## tetragonal PtPb₄ in P4/nbm
PW91 results
density of states within about 0.2 eV of the Fermi level: 0.503 states/eV per atom

## orthorhombic AuAlV₂O₆ in Pmm2, P = 5 GPa
PBEsol results
volume: 10.9 Å³/atom